[r2SCAN] Ir2KB2(001) (I4/mmm), another cut: surface energy = 0.70 J/m2
[r2SCAN] BaAuBi (F-43m), (100) surface: surface energy = 0.36 J/m2
[r2SCAN] Rh2Ra(110) (P4332), another cut: surface energy = 1.00 J/m2
[PBE] AlB2-type scandium diboride(11-21): surface energy = 2.85 J/m2
[r²SCAN+rVV10] TiSiSe(001) (I4/mmm): surface energy = 0.24 J/m2
[PBE] L10 HgPd(100): surface energy = 0.83 J/m2
[r2SCAN] LaCu (Pnma), (101) surface: surface energy = 0.91 J/m2
[r2SCAN] AuPdBa2(010) (Pmn21): surface energy = 0.58 J/m2
[r²SCAN+rVV10] LiPt2Al (Fm-3m), (331) surface: surface energy = 1.80 J/m2
[r²SCAN+rVV10] CsPtGe3 (I4mm), (001) surface: surface energy = 0.43 J/m2
[r2SCAN] AuCaLi(110) (F-43m): surface energy = 0.59 J/m2
[PBE] RbBa4Au5 (Cmcm), (010) surface: surface energy = 0.08 J/m2
[r2SCAN] Pb2MgWO6 (Fm-3m), (100) surface: surface energy = 0.86 J/m2
[r²SCAN+rVV10] Yb3Si5(11-20) (P-62m): surface energy = 1.29 J/m2
[PBE] BaScSi (P4/nmm), (001) surface: surface energy = 0.28 J/m2
[PBE] BaAuSn3 (I4mm), (103) surface: surface energy = 0.49 J/m2
[PBE] Sn3Ca(211) (Pm-3m): surface energy = 0.51 J/m2
[r2SCAN] RuNiLa2(111) (Pm-3m), no spin: surface energy = 0.83 J/m2
[r²SCAN+rVV10] Bi2Pt2Ti3(001) (I4/mmm): surface energy = 0.27 J/m2
[r²SCAN+rVV10] B1 scandium monoantimonide(100): surface energy = 0.75 J/m2
[r²SCAN+rVV10] RuBa2(331) (Fm-3m) (remark: perhaps lowered by a distortion): surface energy = 0.43 J/m2
[PBE] Rh2SrP2(001) (I4/mmm): surface energy = 0.67 J/m2
[r2SCAN] TlPd2Ba3(11-20) (P-3m1): surface energy = 0.37 J/m2
[r²SCAN+rVV10] CsWPt5Tl2 (P4/mmm), (001) surface: surface energy = 0.41 J/m2
[PBE] Pb3Th(211) (Pm-3m): surface energy = 0.58 J/m2
[r2SCAN] KIr3B2 (P6/mmm), (10-10) surface: surface energy = 1.73 J/m2
[r2SCAN] CuPt(211) (Pm-3m): surface energy = 1.91 J/m2
[r²SCAN+rVV10] SnAuTi(311) (F-43m): surface energy = 1.16 J/m2
[r2SCAN] B20 GaPt(201): surface energy = 1.34 J/m2
[PBE] CaAuBi (F-43m), (100) surface, another cut: surface energy = 0.69 J/m2
[r2SCAN] Mo6ScS8(100) (P-1): surface energy = 0.34 J/m2
[r2SCAN] PtRuAc2Ge2(112) (Imm2): surface energy = 0.99 J/m2